| Crystal | System | Functional | Remark | Result |
|---|---|---|---|---|
| amorphous 2:1:3 indium-gallium-zinc oxide | Ga atom (neighbours O at 1.82, 1.83 and 1.91 Å; nearest metal Ga at 2.81 Å; 2.03 Å from the defect) with the most spin in its sphere at an O vacancy (charge +1; the missing O was bonded to 1 In, 1 Ga and 1 Zn; nearest metals Ga at 2.0 Å, Zn at 2.2 Å, In at 2.3 Å, In at 2.9 Å and Zn at 3.2 Å) | LAK on r2SCAN geometries | a learned potential made the glass; this form is never the stable one in HSE06 | site-projected s spin magnetisation (PAW sphere) 0.085 electrons; n_p↑ − n_p↓ within the atomic PAW sphere 0.098 electrons; n_d↑ − n_d↓ in the atom's PAW sphere 0.003 electrons |
| low-density amorphous structure of InGaZnO4 at 4.75 grams per cubic centimetre | In atom (neighbours O at 2.01, 2.02, 2.16 and 2.63 Å; nearest metal Ga at 2.81 Å; 2.08 Å from the defect) at an O vacancy (charge +1; the missing O was bonded to 2 In and 1 Ga; nearest metals Ga at 1.8 Å, In at 2.1 Å, Zn at 3.3 Å, In at 3.5 Å and In at 3.7 Å) | r2SCAN | a learned potential made the glass; this form is never the stable one in HSE06 | site-projected s spin magnetisation (PAW sphere) 0.043 electrons; n_p↑ − n_p↓ within the atomic PAW sphere 0.055 electrons; n_d↑ − n_d↓ in the atom's PAW sphere 0.013 electrons |
| amorphous 1:3:6 indium-gallium-zinc oxide | Ga atom (neighbours O at 1.78, 1.82 and 1.84 Å; nearest metal Ga at 2.62 Å; 5.09 Å from the defect) at an O vacancy (charge +1; the missing O was bonded to 1 Ga and 3 Zn; nearest metals Zn at 2.1 Å, Zn at 2.2 Å, Zn at 2.5 Å, Ga at 2.5 Å and Ga at 3.1 Å) | HSE06 on r2SCAN geometries | a learned potential made the glass; this form is never the stable one in HSE06 | site-projected s spin magnetisation (PAW sphere) 0.039 electrons; n_p↑ − n_p↓ within the atomic PAW sphere 0.091 electrons; n_d↑ − n_d↓ in the atom's PAW sphere 0.023 electrons |
| In-Ga-O in the amorphous phase (In:Ga at. ratio 1:5) | Ga atom (neighbours O at 1.89, 1.92, 2.02 and 2.04 Å; nearest metal Ga at 3.08 Å; 1.86 Å from the defect) with the most spin in its sphere at an O vacancy (charge +1; the missing O was bonded to 1 In and 2 Ga; nearest metals Ga at 1.9 Å, In at 2.2 Å, Ga at 2.4 Å, Ga at 3.4 Å and Ga at 3.7 Å) | LAK on r2SCAN geometries | a learned potential made the glass; this form is never the stable one in HSE06 | site-projected s spin magnetisation (PAW sphere) 0.102 electrons; n_p↑ − n_p↓ within the atomic PAW sphere 0.082 electrons; n_d↑ − n_d↓ in the atom's PAW sphere 0.009 electrons |
| Ga2O3 (amorphous) | O atom (neighbours Ga at 1.85 Å (which has 4 O), Ga at 1.88 Å (4 O), Ga at 1.92 Å (4 O); 3.63 Å from the defect) at an O vacancy holding one H (charge 0; as H on metal; the missing O was bonded to 3 Ga; nearest metals Ga at 1.7 Å, Ga at 1.9 Å, Ga at 2.1 Å, Ga at 2.8 Å and Ga at 3.1 Å) | LAK on r2SCAN geometries | a learned potential made the glass; this form is never the stable one in HSE06 | site-projected s spin magnetisation (PAW sphere) 0.012 electrons; n_p↑ − n_p↓ within the atomic PAW sphere 0.055 electrons |
| In-Zn-O in the amorphous phase (In:Zn at. ratio 1:2) | In atom (neighbours O at 2.07, 2.12, 2.16, 2.27 and 2.30 Å; H at 2.06 Å; nearest metal Zn at 3.00 Å; 2.06 Å from the defect) at interstitial H (charge 0; as H on metal; nearest metals Zn at 1.7 Å, In at 2.1 Å, In at 2.5 Å, Zn at 2.9 Å and Zn at 3.0 Å) | r2SCAN | a learned potential made the glass; the structure isn't a minimum in HSE06; this form is never the stable one in HSE06 | site-projected s spin magnetisation (PAW sphere) -0.005 electrons; n_p↑ − n_p↓ within the atomic PAW sphere -0.001 electrons; n_d↑ − n_d↓ in the atom's PAW sphere 0.010 electrons |
| amorphous Ga-Zn oxide (Ga:Zn = 5:1) | Ga atom (neighbours O at 1.82, 1.83, 1.87 and 1.88 Å; nearest metal Ga at 2.97 Å; 4.37 Å from the defect) at an O vacancy (charge +1; the missing O was bonded to 3 Ga; nearest metals Ga at 1.8 Å, Ga at 1.9 Å, Ga at 2.9 Å, Zn at 3.7 Å and Ga at 3.7 Å) | LAK on r2SCAN geometries | a learned potential made the glass; this form is never the stable one in HSE06 | site-projected s spin magnetisation (PAW sphere) 0.003 electrons; n_p↑ − n_p↓ within the atomic PAW sphere 0.003 electrons; n_d↑ − n_d↓ in the atom's PAW sphere 0.001 electrons |
| amorphous In-Ga-Zn oxide (In:Ga:Zn = 1:2:1) | In atom (neighbours O at 2.05, 2.09, 2.17, 2.17 and 2.28 Å; nearest metal In at 2.92 Å; 2.22 Å from the defect) at an O vacancy (charge +1; the missing O was bonded to 3 In; nearest metals In at 2.0 Å, In at 2.2 Å, In at 2.8 Å, Ga at 3.3 Å and Ga at 3.9 Å) | r2SCAN | a learned potential made the glass; this form is never the stable one in HSE06 | site-projected s spin magnetisation (PAW sphere) 0.035 electrons; n_p↑ − n_p↓ within the atomic PAW sphere 0.039 electrons; n_d↑ − n_d↓ in the atom's PAW sphere 0.012 electrons |
| In-Ga-O in the amorphous phase (In:Ga at. ratio 3:1) | O atom (neighbours In at 2.04 Å (which has 6 O), In at 2.09 Å (5 O), In at 2.13 Å (6 O); 3.0 Å from the defect) at an O vacancy (charge +1; the missing O was bonded to 1 In and 2 Ga; nearest metals Ga at 1.7 Å, Ga at 2.2 Å, In at 2.2 Å, In at 3.2 Å and Ga at 3.2 Å) | r2SCAN | a learned potential made the glass; this form is never the stable one in HSE06 | site-projected s spin magnetisation (PAW sphere) 0.003 electrons; n_p↑ − n_p↓ within the atomic PAW sphere 0.047 electrons |
| amorphous Ga-Zn oxide (Ga:Zn = 1:1) | O atom (neighbours Ga at 1.83 Å (which has 3 O), Ga at 2.01 Å (5 O), Ga at 2.01 Å (5 O); 2.84 Å from the defect) at an O vacancy (charge +1; the missing O was bonded to 1 Ga and 2 Zn; nearest metals Ga at 1.6 Å, Zn at 1.8 Å, Zn at 2.3 Å, Ga at 3.1 Å and Ga at 3.5 Å) | r2SCAN | a learned potential made the glass; this form is never the stable one in HSE06 | site-projected s spin magnetisation (PAW sphere) 0.003 electrons; n_p↑ − n_p↓ within the atomic PAW sphere 0.047 electrons |
| amorphous In-Ga-Zn oxide (In:Ga:Zn = 1:4:1) | Ga atom (neighbours O at 1.87, 1.88, 1.91 and 1.93 Å; nearest metal In at 2.76 Å; 2.37 Å from the defect) at an O vacancy (charge +1; the missing O was bonded to 1 In, 2 Ga and 1 Zn; nearest metals In at 2.1 Å, Ga at 2.4 Å, Zn at 2.6 Å, Ga at 2.8 Å and Zn at 3.2 Å) | HSE06 on r2SCAN geometries | a learned potential made the glass; this form is never the stable one in HSE06 | site-projected s spin magnetisation (PAW sphere) 0.017 electrons; n_p↑ − n_p↓ within the atomic PAW sphere 0.023 electrons; n_d↑ − n_d↓ in the atom's PAW sphere 0.014 electrons |
| amorphous 2:1:2 indium-gallium-zinc oxide | In atom (neighbours O at 2.08, 2.10, 2.23, 2.30, 2.33 and 2.52 Å; nearest metal Zn at 3.13 Å; 3.67 Å from the defect) at an O vacancy (charge +1; the missing O was bonded to 2 In and 2 Zn; nearest metals In at 2.3 Å, In at 2.3 Å, Zn at 2.7 Å, Zn at 3.1 Å and In at 3.7 Å) | HSE06 on r2SCAN geometries | a learned potential made the glass; it may ionize in a larger cell; this form is never the stable one in HSE06 | site-projected s spin magnetisation (PAW sphere) 0.007 electrons; n_p↑ − n_p↓ within the atomic PAW sphere 0.001 electrons; n_d↑ − n_d↓ in the atom's PAW sphere 0.000 electrons |
| amorphous 3:1:2 indium-gallium-zinc oxide | Zn atom (neighbours O at 1.87, 1.91, 2.07 and 2.23 Å; H at 1.96 Å; nearest metal Zn at 2.88 Å; 1.96 Å from the defect) at an O vacancy holding two H (charge +1; as two H on metals; the missing O was bonded to 2 In, 1 Ga and 1 Zn; nearest metals In at 2.1 Å, In at 2.1 Å, Ga at 2.3 Å, Zn at 2.8 Å and Ga at 3.3 Å) | r2SCAN | a learned potential made the glass; this form is never the stable one in HSE06 | site-projected s spin magnetisation (PAW sphere) -0.010 electrons; n_p↑ − n_p↓ within the atomic PAW sphere -0.004 electrons; n_d↑ − n_d↓ in the atom's PAW sphere 0.055 electrons |
| amorphous 1:1:2 indium-gallium-zinc oxide | Zn atom (neighbours O at 1.91, 1.98, 2.17 and 2.20 Å; nearest metal In at 2.79 Å; 2.19 Å from the defect) at an O vacancy (charge +1; the missing O was bonded to 1 In and 2 Zn; nearest metals Zn at 1.7 Å, Zn at 2.2 Å, In at 2.2 Å, Zn at 2.8 Å and In at 3.2 Å) | LAK on r2SCAN geometries | a learned potential made the glass; it may ionize in a larger cell; this form is never the stable one in HSE06 | site-projected s spin magnetisation (PAW sphere) 0.005 electrons; n_p↑ − n_p↓ within the atomic PAW sphere 0.009 electrons; n_d↑ − n_d↓ in the atom's PAW sphere 0.015 electrons |
| amorphous 2:1:1 indium-gallium-zinc oxide | Ga atom (neighbours O at 1.87, 1.92, 1.96 and 2.07 Å; nearest metal Zn at 2.94 Å; 1.86 Å from the defect) with the most spin in its sphere at an O vacancy (charge +1; the missing O was bonded to 1 In, 2 Ga and 1 Zn; nearest metals Ga at 1.8 Å, Ga at 1.9 Å, In at 2.2 Å, Zn at 2.2 Å and In at 3.7 Å) | r2SCAN | a learned potential made the glass; this form is never the stable one in HSE06 | site-projected s spin magnetisation (PAW sphere) 0.032 electrons; n_p↑ − n_p↓ within the atomic PAW sphere 0.046 electrons; n_d↑ − n_d↓ in the atom's PAW sphere 0.011 electrons |
| amorphous Ga-Zn oxide (Ga:Zn = 1:5) | O atom (neighbours Ga at 1.81 Å (which has 3 O), Zn at 1.94 Å (4 O), Zn at 2.02 Å (4 O); 2.66 Å from the defect) at an O vacancy (charge +1; the missing O was bonded to 2 Ga and 1 Zn; nearest metals Ga at 1.4 Å, Ga at 1.7 Å, Zn at 2.6 Å, Zn at 3.1 Å and Zn at 3.2 Å) | r2SCAN | a learned potential made the glass; the structure isn't a minimum in HSE06; this form is never the stable one in HSE06 | site-projected s spin magnetisation (PAW sphere) 0.005 electrons; n_p↑ − n_p↓ within the atomic PAW sphere 0.098 electrons |